crystal	space group	case	method	remark	result
IrNdSi3	I4mm	-	r2SCAN meta-GGA	-	ρ_calc 7.89 g/cm³; signed distance to the hull of all other phases (positive above) -39 meV per atom; D(E_F) 0.27 per eV per atom
WMn3O6	R-3	-	r2SCAN+U+rVV10, with HSE06's ε∞	-	highest zone-centre phonon wavenumber with the longitudinal-optical (LO) correction 809 1/cm; total bandwidth of hyperbolic dispersion 218 1/cm
Cd3Ti2O7	Cmc21	(001) surface	r2SCAN meta-GGA	may be polar	surface formation energy 1.22 J m-2
BaLiB3S6	Cc	-	r2SCAN+rVV10	-	formation enthalpy -1.06 eV/atom
TaNaN2	Fd-3m	-	r2SCAN+rVV10	-	modulus of elasticity in shear 145 GPa; Young's modulus of elasticity 345 GPa
Zn5TeSe4	I-4m2	-	Boltzmann equation in r2SCAN+rVV10	-	coherence fraction κ_C/(κ_P + κ_C) at 300 K from r2SCAN BTE calculations 1.65 %; ratio of maximum to minimum directional lattice thermal conductivity at 300 K from the Boltzmann transport equation with the r2SCAN functional 1.44; smallest principal value of the lattice thermal conductivity tensor at 300 K from the Boltzmann transport equation with r²SCAN 9.00 W/m·K; mode-averaged phonon linewidth normalized by frequency at 300 K in r2SCAN with van der Waals corrections 1.1 %; κ_l,avg (300 K, phonon BTE, r2SCAN) 11.64 W/m·K
orthorhombic perovskite scandium aluminate	-	-	r2SCAN meta-GGA	-	maximum over directions of the r2SCAN lattice thermal conductivity (LTC) at 300 K 12.66 W/m·K
Heusler Fe2TiSn	Fm-3m	(110) surface	r2SCAN meta-GGA	-	work function φ 4.46 eV